Simulation summary

According to DFT-r2SCAN, HgBeS2 in Pmn21 has an elastic constant (C11) of 102 GPa, an elastic constant (C12) of 31.5 GPa, an elastic constant (C13) of 49.6 GPa, an elastic constant (C22) of 156 GPa, an elastic constant (C23) of 65.1 GPa and an elastic constant (C33) of 105 GPa.